crystal  case  functional  remark  transition-state energy relative to the gas-phase reactant [eV]
the reaction HCOOH* → COOH* + H* on Ir(211) precovered with 9.1 CO per nm²  1.09 nm² cell  optB88-vdW//rev-vdW-DF2  the same calculation in rev-vdW-DF2 missed its lab check on clean surfaces' barriers; any barrier to entering the layer is left out  0.13
splitting of surface-bound SiH₂I₂ into adsorbed SiH₂I and one iodine adatom on the silicon-terminated (111) face of NiSi₂ precovered with 8.7 chlorine atoms per square nanometer  1.15 nm² cell  r²SCAN+rVV10//rev-vdW-DF2  the same calculation in rev-vdW-DF2 missed its lab check on clean surfaces' barriers; the barrier may be too high, as the path starts above the reactants' lowest state; the surface itself rearranges; the layer rearranges into a higher form than its reference, and a lower one may exist  2.32